Compound & System & Method & Signed vertical distance of O above the clean slab's top atoms [Å] & Shortest O–Ru distance [Å] & Distance between O and its nearest O neighbour in the adsorbed layer [Å] & Bader net atomic charge Q(O) [e] \\
\hline
oxygen atom adsorbed on the (0001) surface of ruthenium & 9 O adatoms per cell (15.7 nm⁻²), the most weakly bound one in its preferred site while the rest remain adsorbed & rev-vdW-DF2 & 1.33 & 1.98 & 2.71 & -0.71 \\